DFT results

* a free-standing (001) film of 6 cation layers cut from tetragonal (P42/nmc) HfO2, indexed on a 3.6 × 3.6 × 5.2 Å cell, with 1 × (O replaced by 2 Cl) on each face per 25 Å² cell: r2SCAN+rVV10 (remark: not checked against measurements; the film left that phase as it relaxed, and what it became depends on the search) effective coordination number in cation layer 1, counted from the surface with the higher vacuum level 5.5, effective coordination number in cation layer 2, counted from the surface with the higher vacuum level 6.5, effective coordination number in cation layer 3, counted from the surface with the higher vacuum level 6.7, effective coordination number in cation layer 4, counted from the surface with the higher vacuum level 6.7, effective coordination number in cation layer 5, counted from the surface with the higher vacuum level 6.8, effective coordination number in cation layer 6, counted from the surface with the higher vacuum level 5.4
* monoanion [GeF₃(OH)₂]⁻ in water solution, singlet, trigonal-bipyramidal structure: ωB97M-V/SMD//B3LYP-D4 with no outer waters Ge partial atomic charge (IAO) 1.85 e, average IAO charge per F ligand -0.63 e, IAO group charge averaged over the hydroxide ligands -0.48 e, partial charge on the most positive H atom from intrinsic atomic orbital analysis 0.408 e
* intermediate in the aqueous cleavage of the Si-C bond of Si(OH)3-C(SiH3)3 (a cluster model of SiC or SiCO) by F⁻, 3 further explicit waters, etchant at 1 mol/L, associative path; at this point: adduct: B3LYP-D4/C-PCM Si–C(leaving group) distance 1.912 angstrom, Si–F distance to the incoming group 1.782 angstrom, ∠(new bond, bond to LG) 91 degrees
* β-Ga₂O₃ (space group C2/m, no. 12), oxygen self-interstitial (Oᵢ), charge +1, at a 3-fold site of O, C1 symmetry, local vibrational mode: the only one, mainly a stretch of O-O: DFT-r2SCAN KE(defect O)/KE(mode) 0.50, squared amplitude of the normalized mass-weighted eigenvector on one O atom at a distance of 1.33 Å from the defect O 0.49
* Si DB with three C nearest neighbours near the interface of SiO₂/4H-SiC, polar faces, 0.8 Å into the 4H-SiC from interface 1, the Si face, (0001), of 4H-SiC against SiO2, total charge 0, reaction: Si-H + NH3 → Si-NH2 + H2: r2SCAN+rVV10 (remark: one path at one site in one model; the bonds that change differ from those named; not checked against measurements) E_rel of the initial state (ref. charge-neutral passivated site alone and free NH₃) -0.02 eV, E_final − [E(isolated neutral passivated site) + E(NH₃, gas)] 0.08 eV
* Ga1 Li1 Mg2 (space group Fm3̄m, no. 225), r2SCAN-optimized geometry: DFT-r2SCAN G/A (ballistic) across (001) 0.310 ×10¹⁵ S/m², G/A (ballistic) across (110) 0.313 ×10¹⁵ S/m², G/A (ballistic) across (111) 0.312 ×10¹⁵ S/m²
* bare TiN(100) surface, reaction [C4H7O]* + Mo(PhEt)2 → [C4H7O]Mo(PhEt)* + PhEt (Mo(PhEt)2 = bis(ethylbenzene)molybdenum) at a full inhibitor layer of butanal (bound by butanal → C4H7O* + ½ H2; 5.6 per nm²), supercell area 1.78 nm², p_gas = 10 Pa: transition-state theory on rev-vdW-DF2//r2SCAN+rVV10 (remark: not checked against measurements; a higher saddle may lie on the way; from a constrained structure, not a true saddle; its electronic state is in doubt; with estimated vibrations) Ea(from adsorbed state, 250 °C) in the Arrhenius rate law 4.81 eV, log10 of the rate constant from the adsorbed state in s⁻¹ at 250 °C -33.5, log10 of the backward rate constant (s⁻¹) at 250 °C -4.4
* isolated Ru adatom on one Co layer pseudomorphic with Cu(100): DFT-PBEsol (remark: not checked against measurements; the adatom is metastable, as it's lower once it enters or rearranges the surface; the added element's arrangement is assumed) lowest hopping diffusion barrier 0.902 eV, exchange diffusion barrier with a surface atom 0.348 eV
* Zn(C₂H₅)(hfac)/Rh(111), hfac: hexafluoroacetylacetonate: rev-vdW-DF2 (remark: this method missed its lab check) energy of adsorption (negative = exothermic) -2.57 eV, E_form (ref. Zn(s), CH₄(g), H₂O(g), HF(g), H₂(g)) 8.70 eV
* (100)-(2×1) Si₀.₅Ge₀.₅ with one H on each dimer atom, etch step (*Si)GeF3 + HF(g) + H2O(g) → *SiH + GeF4(g) + H2O(g) (HF breaking the last Ge-Si back bond, with H2O as the proton's relay; once the site has reacted with 2 HF), initial bond lengths at one Ge site: Ge–F 1.72, 1.74, 1.74 Å, Ge–Si 2.39 Å, cell area 1.22 nm²: ωB97M-V//r2SCAN+rVV10 (remark: r2SCAN+rVV10 missed its lab check on barriers; one random arrangement of the alloy) energy barrier from the adsorbed state 2.38 eV, TS energy relative to separated reactants 1.58 eV, activation energy of the reverse reaction, measured from the adsorbed products 1.25 eV
* the aqueous cleavage of the Si-Si bond of Si(BH3⁻)(SiH3)(OH)-SiH3 (a cluster model of silicon with boron) by HF2⁻, 3 further explicit waters, etchant at 1 mol/L, direct path with no adduct: ωB97M-V/C-PCM//B3LYP-D4 (remark: this method missed its lab check; continuum solvation is poor at so high a charge) ΔG‡ at 25 °C (maximum rise in G from the reactants or any prior minimum) 87.8 kJ/mol, log10 of the per-bond transition state theory rate in s⁻¹ at 25 °C in 1 M etchant -2.6
* quartz (SiO₂) (space group P3₂21, no. 154), aluminum-nitrogen pair (AlSi–NO), charge 0, spin 1, about C1 symmetry, nucleus: O with 2 Si at 1.59 to 1.62 Å, 2.61 Å from the atom with the most spin: r2SCAN on HSE06 geometries (remark: in a test radical the isotropic part was over 25% off the all-electron value) ¹⁷O hyperfine coupling (Axx + Ayy + Azz)/3 -10.0 MHz, A_dip(¹⁷O) (A∥ = A_iso + 2A_dip) -3.21 MHz
* Sr₂TiO₄ member of the Ruddlesden-Popper homologous series, (001) epitaxial film at a biaxial misfit strain of +0.5%, I4/mmm phase: r2SCAN+rVV10 (remark: not checked against measurements) ECN of Ti 6, maximum displacement d_max of Ti from its ideal site 0.00 angstrom, maximum displacement d_max of O from its ideal site 0.04 angstrom
* amorphous In-Zn oxide (In:Zn = 1:2), O atom (bonded to 2 In and 2 Zn at 1.93 to 2.32 Å), defect-free, quenched sample 1: HSE06 on r2SCAN geometries (remark: such values missed their lab check; a learned potential made the glass) NQCC C_Q for ¹⁷O 1.80 MHz
* N dopant at the O site of amorphous In-Zn-O with cation ratio In:Zn = 1:5, O site with original O–Zn bond lengths of 1.94, 1.96, 1.96 and 2.03 Å, EF at the CBM, referenced to ½N₂ and ½O₂: DFT-HSE06 (remark: a learned potential made the glass; not checked against measurements, and a related check on crystals missed; a single hole may be bound too weakly; one site in one model) formation energy at charge 0 4.93 eV
* wurtzite CuH: RPBE//rev-vdW-DF2 (remark: not checked against measurements) Gibbs free energy of formation at 200 °C from solid Cu and H₂ gas at 1 bar (harmonic approximation) 0.324 eV/atom, Gibbs free energy of formation at 300 °C from solid Cu and H₂ gas at 1 bar (harmonic approximation) 0.351 eV/atom, Gibbs free energy of formation at 400 °C from solid Cu and H₂ gas at 1 bar (harmonic approximation) 0.379 eV/atom